First-principles data

Formula  System  Method  Remark  Result
bare NiAl(110)  surface Al atom (bonded to 6 Ni and 3 Al, and to O of the adsorbate; 0.2 Å above the adsorbate-free surface's top heavy atom; one of 2 alike) beside intact adsorbed CO2, coverage 1.08 per nm²  r2SCAN ΔSCF on r2SCAN+rVV10 geometries  its lab check passed, but had no case like this; at best metastable, as a reacted form is lower  Al 2p3/2 CLS relative to the substrate component 0.59 eV; Al 2p3/2 BE shift from the substrate line (initial-state part only) 0.57 eV; Al 2p3/2 XPS shift due to final-state effects, measured from the substrate's own peak 0.02 eV
clean (0001) face of Al2O3 in the alpha phase  surface Al atom (bonded to 5 O; 0.6 Å below the adsorbate-free surface's top heavy atom) beside reacted ZnMe2 (split into CH3Zn (on O) and CH3 (on Al)), coverage 0.73 per nm²  HSE06 ΔSCF on r2SCAN+rVV10 geometries  its lab check passed, but had no case like this; other products may be lower  Al 2p3/2 CLS relative to the substrate component -0.16 eV
clean RuAl(110)  surface Al atom (bonded to 6 Ru and 3 Al, and to F of the adsorbate; level with the adsorbate-free surface's top heavy atom; one of 3 alike) beside reacted SF4 (split into FS (on Ru), F (on Al) and 2 × F (on Al and Ru)), coverage 1.00 per nm²  r2SCAN ΔSCF on r2SCAN+rVV10 geometries  its lab check passed, but had no case like this; other products may be lower  Al 2p3/2 CLS relative to the substrate component 0.99 eV; Al 2p3/2 BE shift from the substrate line (initial-state part only) 0.86 eV; Al 2p3/2 XPS shift due to final-state effects, measured from the substrate's own peak 0.13 eV
clean AlN(10-10)  surface Al atom (bonded to 3 N, and to N of the adsorbate; level with the adsorbate-free surface's top heavy atom; one of 2 alike) beside intact adsorbed SiH(NMe2)3, coverage 1.08 per nm²  r2SCAN ΔSCF on r2SCAN+rVV10 geometries  its lab check passed, but had no case like this; at best metastable, as a reacted form is lower  Al 2p3/2 CLS relative to the substrate component 0.43 eV; Al 2p3/2 BE shift from the substrate line (initial-state part only) 0.36 eV; Al 2p3/2 XPS shift due to final-state effects, measured from the substrate's own peak 0.07 eV
gaseous triisobutylaluminium (Al(iBu)3)  Al atom (bonded to 3 C), isolated molecule  PBEsol ΔSCF on r2SCAN+rVV10 geometries  its lab check passed, but lacked some of these elements  Al 2p3/2 binding energy shift relative to Al bonded to 3 Cl in gas-phase AlCl3 -3.76 eV
4H-SiC(0001) with each outermost Si capped by one OH  Al atom (bonded to 2 C and Cl, and to O of the surface) of intact adsorbed AlMe2Cl, coverage 1.02 per nm²  HSE06 ΔSCF on r2SCAN+rVV10 geometries  not checked against measurements; an idealized termination  Al 2p3/2 core-level shift with respect to Al bound to 2 C and Cl in gaseous dimethylaluminum chloride -2.36 eV
β-Si3N4(0001) with 6.0 NH2 and 6.0 NH per nm²  Al atom (bonded to C and 2 Cl, and to N of the surface) of intact adsorbed AlMeCl2, coverage 0.67 per nm²  PBEsol ΔSCF on r2SCAN+rVV10 geometries  not checked against measurements  core-level Al 2p3/2 binding-energy shift (relative to Al bonded to C and 2 Cl in gaseous AlMeCl2) -3.56 eV
a-SiO2 (4.1 OH/nm²)  Al atom (in C3H7AlO; bonded to O, and to 3 O of the surface) of the adsorbed product of the step O-H* + O-AlMe(OiPr)* → (O)2Al(OiPr)* + CH4 (earlier: AlMe2(OiPr) monomer binds at O-H and loses Me as CH4), coverage 0.69 per nm²  r2SCAN ΔSCF on r2SCAN+rVV10 geometries  not checked against measurements; one small patch, and a learned potential made the glass; the surface is metastable, as it has a lower form; the product may have lower forms  shift in aluminum 2p3/2 binding energy from that of aluminum bonded to O and 2 C in dimethylaluminium isopropoxide vapour 1.04 eV; initial-state part of the Al 2p3/2 shift (relative to Al bonded to O and 2 C in gaseous AlMe2(OiPr)) 1.50 eV; final-state (screening) part of the Al 2p3/2 shift (relative to Al bonded to O and 2 C in gaseous AlMe2(OiPr)) -0.46 eV
gaseous aluminium monochloride (AlCl)  Al atom (bonded to Cl), isolated molecule  r2SCAN ΔSCF on r2SCAN+rVV10 geometries  its lab check passed, but lacked some of these elements  Al 2p3/2 binding energy shift relative to Al bonded to 3 Cl in gas-phase AlCl3 -0.73 eV; Al 2p3/2 XPS shift due to initial-state effects, relative to Al with 3 bonded Cl neighbors in AlCl3 vapor -1.41 eV; final-state term of ΔBE(Al 2p3/2) vs. gas-phase AlCl3 (reference Al bonded to 3 Cl) 0.68 eV